{"compound": "LaMnAl3", "space_group": "Pm-3m, #221", "system": "neutral N_i defect, 40-atom cell", "method": "PBEsol", "density of states within about 0.4 eV of the Fermi energy [states/eV per atom]": 0.353}
{"compound": "Ru3Co(10-10)", "space_group": "P63/mmc, #194", "system": "9.1 Å film", "method": "r²SCAN", "remark": "doubtful: it includes the strain energy of another functional's geometry", "specific surface energy [J m⁻²]": 2.79}
{"compound": "La12Y3Sc", "space_group": "P4/mmm, #123", "system": "neutral Va_La defect (site 3 of 5), 32-atom cell", "method": "r2SCAN+SOC", "density of states within about 0.4 eV of the Fermi energy [states/eV per atom]": 1.412}
{"compound": "Al3B5N5P3", "space_group": "Cm, #8", "system": "two-dimensional crystal, 1 layer", "method": "HSEsol", "remark": "doubtful", "ionization energy [eV]": 5.33}
{"compound": "Cs2TeI4(101)", "space_group": "I4/mmm, #139", "system": "19.3 Å film", "method": "r²SCAN", "ionization energy [eV]": 5.13}
{"compound": "N2S3Cl2", "space_group": "P21, #4", "system": "two-dimensional crystal, 3 layers", "method": "rVV10", "harmonic average of the effective mass of holes over crystal directions [m₀]": 2.084}
{"compound": "SrAs2S4", "space_group": "P1", "method": "AM05", "E_form [eV atom⁻¹]": -0.63}
{"compound": "Hf8Ni6CuAu", "space_group": "Cm, #8", "method": "r2SCAN+rVV10", "remark": "doubtful: it includes the strain energy of another functional's geometry", "E_form [eV atom⁻¹]": -0.44}
{"compound": "Li3VOF5", "space_group": "P1", "system": "Fe substituting for V, 1 in 4", "method": "r2SCAN+rVV10", "total spin magnetic moment of the cell [Bohr magnetons]": 7, "highest spin magnetic moment among all atomic sites [Bohr magnetons]": 3.051}
{"compound": "Zr2Pd2AlSb", "space_group": "I-42d, #122", "method": "PBEsol", "lowest zone-center optical phonon frequency (negative if imaginary) [cm⁻¹]": 108.6}
{"compound": "ZrInSeS(11-20)", "space_group": "R3m, #160", "system": "7.2 Å film", "method": "PBEsol", "density of states within about 0.2 eV of the Fermi energy [states/eV per atom]": 0.435}
{"compound": "Sr2YO3", "space_group": "C2/m, #12", "method": "PBEsol", "density of states within about 0.4 eV of the Fermi energy [states/eV per atom]": 0.227}
{"compound": "CaPtGeSi2", "space_group": "I4mm, #107", "method": "MACE-MPA-0 (machine-learned potential)", "remark": "without LO-TO splitting", "ω_max(Γ) [cm⁻¹]": 318}
{"compound": "beta-GaS", "space_group": "P63/mmc, #194", "system": "Bi_S defect, 1 in 16", "method": "LDA", "computed largest energy gap near the Fermi level [eV]": 0.895, "computed HOMO-LUMO energy gap ΔE_HL [eV]": 0.000, "experiment": "undoped GaS (P63/mmc): band gap 2.5 eV"}
{"compound": "YCuOSe", "space_group": "P4/nmm, #129", "method": "r²SCAN", "electron band mass [m₀]": 0.28}
{"compound": "MoIr3Al2(110)", "space_group": "P4/mmm, #123", "system": "4.1 Å film", "method": "r2SCAN+SOC", "remark": "doubtful", "density of states within about 0.2 eV of the Fermi energy [states/eV per atom]": 0.859}